Computed values

cubic perovskite BiBaO3 by GGA-PBEsol => formation energy per atom -1.9 eV per atom
Zn2Rh3Lu3Mg (#38) by GGA-PBEsol => formation energy per atom -0.7 eV per atom
Pd6Ca2B (#225) by mBEEF => formation energy per atom -0.7 eV per atom
AlGa2As3 (#36), ordered Cmc21 structure with 33% unlike-atom pairs by GGA-PBEsol => formation energy per atom -0.3 eV per atom
InMo4Ti (#216) by PET-OMat-S (machine-learned potential) => formation energy per atom 0.2 eV per atom
MoCa3O6 (#12) by TM (remark: doubtful: it includes the strain energy of another functional's geometry) => formation energy per atom -2.7 eV per atom
InSc2Ni (P4/mmm) by HSE (remark: doubtful: it includes the strain energy of another functional's geometry) => formation energy per atom -0.5 eV per atom
WSrAs3 (#12) by vdW-DF-cx (remark: doubtful: it includes the strain energy of another functional's geometry) => formation energy per atom -0.1 eV per atom
CsCl-type PbSe by r²SCAN => formation energy per atom -0.4 eV per atom; vs expt.: PbSe (Fm-3m): formation enthalpy = -99.6 kJ/mol, or -0.516 eV/atom
MgSn2Pb2Te5 (#160) by r²SCAN-L (remark: doubtful: it includes the strain energy of another functional's geometry) => formation energy per atom -0.5 eV per atom
Al2CoPd6 (#69) by r²SCAN => formation energy per atom -0.5 eV per atom
SnZrLaKO6 (#112) by MACE-MPA-0+D3(BJ) (machine-learned potential) => formation energy per atom -2.9 eV per atom
LiNa3O4 (#38) by SevenNet-0 (machine-learned potential) => formation energy per atom -1.1 eV per atom
CoV (#129) by r²SCAN-L => formation energy per atom -0.1 eV per atom
W2FePt9 (P4/mmm) by DFT-LDA => formation energy per atom -0.1 eV per atom
cubic perovskite TiCaO3 by WC => formation energy per atom -3.2 eV per atom; vs expt.: TiCaO3 (Pnma): formation enthalpy = -1658.5 kJ/mol, or -3.4379 eV/atom (298 K)
Ir6NbTi5 (#71) by r²SCAN => formation energy per atom -0.9 eV per atom
CrTa3ZrN5 (#160) by GGA-PBEsol => formation energy per atom -1.2 eV per atom
CuInTlCl2Br2 (#65) by r²SCAN (remark: doubtful: it includes the strain energy of another functional's geometry) => formation energy per atom -0.8 eV per atom
AgAuBaGe2 (#119) by GGA-PBEsol => formation energy per atom -0.5 eV per atom
Cd2Zn2SSe2Te (#38) by GGA-PBEsol => formation energy per atom -0.5 eV per atom
Pb3MgO (Pm-3m) by r²SCAN => formation energy per atom -0.3 eV per atom
IrMoNb2 (#225) by HSE => formation energy per atom -0.4 eV per atom
VMo2S4 (C2/m) by DFT-LDA (remark: doubtful: it includes the strain energy of another functional's geometry) => formation energy per atom -0.9 eV per atom
ThCs2Br6 (#225) by GGA-PBEsol => formation energy per atom -2.0 eV per atom
Cu3V (#59) by MACE-MPA-0 (machine-learned potential) => formation energy per atom 0.2 eV per atom
La3SnN2 (I4/mmm) by PET-OMat-S (machine-learned potential) => formation energy per atom -1.1 eV per atom
SnCaO3 (#140) by revTPSS (remark: doubtful: it includes the strain energy of another functional's geometry) => formation energy per atom -2.3 eV per atom
Ru3Te2 (#155) by WC (remark: doubtful: it includes the strain energy of another functional's geometry) => formation energy per atom 0.4 eV per atom
Pt2MgSrSi2 (#164) by RPA@r²SCAN => formation energy per atom -0.8 eV per atom
Pb4Ge3Sn (Cmm2) by DFT-LDA (remark: doubtful: it includes the strain energy of another functional's geometry) => formation energy per atom 0.3 eV per atom
Ni2Cu3Pd2 (#160) by SevenNet-0 (machine-learned potential) => formation energy per atom 0.0 eV per atom